First-principles data

Formula, Space group, Case, Theory, Remark, eQV_zz/h at the ¹⁷O nucleus [MHz], N↑ − N↓ in the atom's Voronoi cell [electrons]
monoclinic zirconium dioxide, -, "silicon-for-zirconium substitution paired with a missing oxygen atom (Si_Zr–V_O), charge -1, spin 1/2, on the O site with 3 Zr at a mean 2.09 Å, about C1 symmetry, nucleus: O with 1 Si at 1.72 Å and 2 Zr at 2.11 to 2.15 Å, 1.72 Å from the atom with the most spin", r²SCAN on HSE06 geometries, -, -2.37, 0.029
tetragonal HfSiO4 (hafnium silicate), "I41/amd, No. 141", "fluorine-for-oxygen substitution paired with a silicon antisite on the hafnium site (F_O–Si_Hf), charge 0, spin 1/2, about C1 symmetry, nucleus: O with 2 Si at 1.67 to 1.75 Å and 1 Hf at 2.25 Å, 1.75 Å from the atom with the most spin", r²SCAN on HSE06 geometries, -, 4.28, 0.031
monoclinic hafnia, -, "nitrogen-for-oxygen substitution paired with a tin-for-hafnium substitution (N_O–Sn_Hf), charge +2, spin 1/2, on the O site with 3 Hf at a mean 2.08 Å, about C1 symmetry, nucleus: O with 1 N at 1.39 Å and 3 Hf at 2.25 to 2.28 Å, 1.39 Å from the atom with the most spin", r²SCAN on HSE06 geometries, -, -11.6, 0.115
α-aluminum oxide, -, "chlorine-for-oxygen substitution paired with a hafnium-for-aluminum substitution (Cl_O–Hf_Al), charge +1, spin 1/2, about C1 symmetry, nucleus: O with 3 Al at 1.81 to 1.96 Å and 1 Hf at 2.01 Å, 2.01 Å from the atom with the most spin", r²SCAN on HSE06 geometries, -, 2.10, 0.066
HfZrO4 (HZO), "Pc, No. 7", "aluminum-for-hafnium substitution paired with interstitial hydrogen (Al_Hf–H_i), polar orthorhombic phase, Hf and Zr in alternate (001) planes, charge -1, spin 1/2, about C1 symmetry, nucleus: O with 2 Hf at 2.03 to 2.16 Å and 1 Zr at 2.12 Å, 3.52 Å from the atom with the most spin", r²SCAN on HSE06 geometries, this charge is never the stable one, 1.57, 0.045
MgO, Fm-3m, "F on O's site next to F on O's site, charge +1, spin 1/2, about D2h symmetry, nucleus: O with 6 Mg at 2.09 to 2.10 Å, 4.66 Å from the atom with the most spin, mean of 8 alike", r²SCAN on HSE06 geometries, this charge is never the stable one, 0.03, 0.003
wurtzite ZnO, P63mc, "Ag on Zn's site next to Si on Zn's site, charge +2, spin 1/2, about C1 symmetry, nucleus: O with 3 Zn at 1.95 to 1.98 Å and 1 Ag at 2.06 Å, 2.06 Å from the atom with the most spin", r²SCAN on HSE06 geometries, -, -2.22, 0.146
GaN (gallium nitride), -, "oxygen-for-nitrogen substitution paired with a missing nitrogen atom (O_N–V_N), charge +1, spin 1/2, about Cs symmetry, nucleus: O with 4 Ga at 1.97 to 2.10 Å, part of the defect, 2.1 Å from the atom with the most spin", r²SCAN on HSE06 geometries, -, 1.19, 0.071